1. ordered Zr0.5Ti0.5Ge (#31): AM05 (remark: doubtful: it includes the strain energy of another functional's geometry) ΔE_f -0.77 eV/atom
2. ZnHgSTe (#156): PBE+D3 (remark: doubtful: it includes the strain energy of another functional's geometry) ΔE_f -0.37 eV/atom
3. PbGeC2 (#186): PET-OMat-S (machine-learned potential) ΔE_f 1.05 eV/atom
4. NbSiC2 (#186): revTPSS (remark: doubtful: it includes the strain energy of another functional's geometry) ΔE_f 0.07 eV/atom
5. InGaSeS (#6), periodic 3/3 multilayer: PBEsol ΔE_f -0.52 eV/atom
6. V4C2AsP (P-6m2), 1 + 1 superlattice: PET-OMAD-S (machine-learned potential) ΔE_f -0.72 eV/atom
7. Hf2MoWN4 (#187), periodic 1/1 multilayer: PBEsol ΔE_f -1.02 eV/atom
8. AlBN2 (#156): RPBE ΔE_f -0.77 eV/atom